Computed values

When orthorhombic AlMgRu [#38] (at the lattice parameters of MgRuGa) is calculated with LDA, the density of states within about 0.2 eV of the Fermi level is 0.372 states/eV per atom.
We ran BEEF-vdW on orthorhombic NdS3 [#63] and found that its density of states within about 0.2 eV of the Fermi level is 0.283 states/eV per atom, its spin polarisation near the Fermi level is 34.30 % and its largest spin moment on one atom is 2.904 μB.
When Eu6Pt2Au [P-31m] is calculated with PET-OMat-S (machine-learned potential), the shear modulus (Hill average) is 13.72 GPa, the Young's modulus (Hill average) is 35.73 GPa, the elastic constant C11 is 46.98 GPa, the elastic constant C12 is 22.82 GPa, the elastic constant C13 is 22.53 GPa and the elastic constant C33 is 41.58 GPa.
When orthorhombic HfO3Pb [#38] is calculated with PBEsol, the mean electron effective mass is 0.33 m_e.
We ran mBEEF on rhombohedral Al5N2P2Sb [#160] (remark: doubtful: it includes the strain energy of another functional's geometry) and found that its formation energy is -0.5 eV/atom.
We ran PBEsol+D3(BJ) on CuZnO2 [P3m1] and found that its density of states within about 0.2 eV of the Fermi level is 0.677 states/eV per atom and its mean Fermi velocity is 2.171 10⁵ m/s.
When orthorhombic Co3Cr [#47] is calculated with MACE-MPA-0 (machine-learned potential), the volume is 11 Å³/atom.
We ran GFN1-xTB (tight binding) on cubic ordered Si0.5Sn0.5 [#216] (+0.75% (111) biaxial strain) and found that its volume is 28 Å³/atom.